Calculated properties

compound; symmetry; theory; ε∞ (r2SCAN)
BaCa2As2O8; R-3, No. 148; DFT (r2SCAN); 3.25